Computed values

## SiCl(CH3)2(ads) → SiClCH3(ads) + CH3(ads) on Ir(111)
r2SCAN+rVV10//rev-vdW-DF2 results
remark: the same calculation in rev-vdW-DF2 missed its lab check
forward barrier E$_{a}$,fwd, referenced to the adsorbed reactant: 0.43 eV

## elementary step MoO((CH$_{3}$)$_{3}$CN)* → Mo((CH$_{3}$)$_{3}$CN)* + O* over Mo(321)
optB88-vdW//rev-vdW-DF2 results
remark: the same calculation in rev-vdW-DF2 missed its lab check
forward barrier E$_{a}$,fwd, referenced to the adsorbed reactant: 0.87 eV

## conversion of the ring species cyclo[C(CHC)CH(O)CHCCHCH]* to cyclo[C(CHC)CH(O)CHCCCH]* with release of H* onto Ru(10$\bar{1}$1)
RPBE//rev-vdW-DF2 results
forward barrier E$_{a}$,fwd, referenced to the adsorbed reactant: 0.75 eV

## the reaction Rh(CH2CHCH2)3* → Rh(CH2CHCH2)2(CH2CHCH)* + H* on Rh(111) precovered with 3.2 CH2CHCH2 per nm², 1.57 nm² cell
rev-vdW-DF2 results
remark: this method missed its lab check on clean surfaces' barriers
forward barrier E$_{a}$,fwd, referenced to the adsorbed reactant: 0.95 eV
apparent activation barrier, referenced to the gas-phase reactant: 0.51 eV